DFT results

Compound  Space group  Functional  Calculated band-gap energy [eV]
Ca3Fe2B4C4As2  C2  r2SCAN meta-GGA  0.00
SrLa2CoO6  P21/c  r2SCAN+U  1.73